Calculated properties

1. GeSi2 in C2/m, biaxially strained by +3% in the (001) plane: DFT-PBEsol a 13.31 Å, b lattice parameter 4.025 Å, c lattice constant 5.428 Å, crystal density 3.263 g/cm3, mean nearest-neighbor separation 2.396 Å, shortest Ge–neighbor distance in the first coordination shell 2.425 Å
2. B1 lead selenide, initial structure: rock salt: rev-vdW-DF2 a 6.168 Å, crystal density 8.099 g/cm3, mean nearest-neighbor separation 3.084 Å, smallest separation between any lead atom and another atom 3.084 Å [observed: a = 6.124 Å (halite, 298 K), density 8.1 g/cm³ (300 K)]
3. WTaSe4 in P-3m1, +0.8% uniaxial strain parallel to [1-100]: PBE+D3(BJ) a 3.372 Å, c lattice constant 25.40 Å, crystal density 9.086 g/cm3, mean nearest-neighbor separation 2.565 Å, shortest W–neighbor distance in the first coordination shell 2.549 Å, distance from W to its farthest first-shell neighbor 2.556 Å [observed: unstrained W0.50Ta0.50Se2 (alloy, CdCl2 type, R-3m): density 8.999 g/cm³ (powder, X-ray density)]
4. ordered Hf0.75Ti0.25O2 in Amm2: DFT-PBEsol a 3.522 Å, b lattice parameter 7.036 Å, c lattice constant 10.33 Å, crystal density 9.229 g/cm3, mean nearest-neighbor separation 1.998 Å
5. RuIr2NbO8 in Cmm2, -1.6% uniaxial strain along [001]: DFT-PBE a 6.543 Å, b lattice parameter 6.670 Å, c lattice constant 6.127 Å, crystal density 8.774 g/cm3, mean nearest-neighbor separation 1.987 Å, shortest Ru–neighbor distance in the first coordination shell 1.969 Å
6. ordered Mg0.5Hg0.5F2 in Cmmm, biaxially strained by +0.8% in the (100) plane: DFT-PBE a 7.160 Å, b lattice parameter 7.329 Å, c lattice constant 3.326 Å, crystal density 5.724 g/cm3, mean nearest-neighbor separation 2.083 Å, shortest Mg–neighbor distance in the first coordination shell 2.001 Å
7. ZrGe2SiO8 in Cmmm: DFT-PBEsol a 6.217 Å, b lattice parameter 6.422 Å, c lattice constant 5.913 Å, crystal density 5.522 g/cm3, mean nearest-neighbor separation 1.867 Å, shortest Ge–neighbor distance in the first coordination shell 1.902 Å
8. AlGa2Sb3 in I-4m2: DFT-PBEsol a 4.344 Å, c lattice constant 18.34 Å, crystal density 5.102 g/cm3, mean nearest-neighbor separation 2.653 Å